DFT-r2SCAN predicts that Sc5ZnAl4 (P4/mmm, tetragonal) has a mean Bader basin volume (Sc) of 12.6 Å³, a mean Bader basin volume (Zn) of 23.9 Å³ and a mean Bader basin volume (Al) of 25.9 Å³.
r²SCAN+rVV10 predicts that C16H17NO4 (P21) has an electrons per atom (filled shells, N 2p) of 3.9 and a band centre from the valence band top (filled shells, N 2p) of -7.08 eV.